Measurements on Si0.5Ge0.5 (alloy, amorphous) find an optical gap of 1.43 eV (film, hydrogenated a-Si,Ge:H, about 50 at.% Ge, magnetron sputtered, Tauc plot). Calculations on zinc-blende SiGe with PBE yield a calculated bandgap energy of 0.62 eV.
Calculations on the Ta3Hf2C5(010) surface (space group Immm) (film thickness 4.5 Å) with PBEsol yield a work function of 3.26 eV.
With PET-OMAD-S (machine-learned potential), we obtain for Nb_Ti^{0} in NbTaTiC3 (space group Imm2) (vs. pure elements, 30 atoms/cell) a formation energy of 0.88 eV.
Calculations on the (11-20) surface of w-BN (space group P63mc) (7.6 Å film) with PBEsol yield an avg. NN distance rNN of 1.495 angstrom, a slab thickness d between the centres of the outermost atoms of 6.271 angstrom and a minimum distance between any two atoms of 1.414 angstrom.